DFT results

Compound, Space group, Case, Method, Remark, Result
Sc3Y2N5, I4/mmm, -, PET-OMAD-S (machine-learned potential), -, formation energy per atom -1.9 eV per atom
Cd2SSe, P3m1, -, Stillinger-Weber (force field), without LO-TO splitting, top zone-centre optical mode 363 cm⁻¹
BaZrS3, P63/mmc, -, rSCAN, doubtful: the gap is so narrow that the bands may be inverted, hole effective mass (harmonic mean over directions) 0.890 m_0
BaSrCd4As4, P-3m1, at 1 GPa, PBE0@PBE, -, computed electronic band gap 1.5 eV
TiSe2, -, "sheet, -2% biaxial strain in its plane", r2SCAN, -, density of states within about 0.2 eV of the Fermi energy 0.237 states/eV per atom; elastic strain energy 10.21 meV atom⁻¹; mean normal membrane stress (tension positive) -1.825 N/m
PdZnAl4, I422, +1.2% biaxial strain parallel to (100), PBE, -, unit-cell parameter c 5.081 Å; volumetric mass density 4.717 g/cm^3; mean nearest-neighbour (NN) spacing 2.628 Å; shortest center-to-vertex distance in the Pd coordination polyhedron 2.541 Å; longest Pd bond length in the first coordination shell 2.682 Å; out-of-plane strain ε⊥ for the (100) orientation -1.541 %
Cu2GaScO4, P-3m1, at the lattice parameters of Cu2GaAlO4, PBEsol, -, lowest optical-branch frequency at the BZ center (negative for an imaginary mode) 21.48 cm⁻¹; mean clamped-ion dielectric constant 6.545
Mg2AsBr, R3m, -, LDA, -, formation energy per atom -0.8 eV per atom